crystal  system  method  remark  quadrupole coupling eQVzz/h of ²⁷Al [MHz]  field-gradient asymmetry η  net spin on the atom (in its Voronoi cell) [electrons]  net s spin on the atom (in its PAW sphere) [electrons]  net p spin on the atom (in its PAW sphere) [electrons]  net d spin on the atom (in its PAW sphere) [electrons]
sapphire (Al2O3)  Ge_{Al} center, charge 0, spin 1/2, about C3 symmetry, nucleus: Al with 6 O at 1.85 to 1.97 Å, 3.59 Å from the atom with the most spin, mean of 3 alike  HSE06  this charge is never the stable one  2.28  0.67  0.002  0.001  0.001  0.001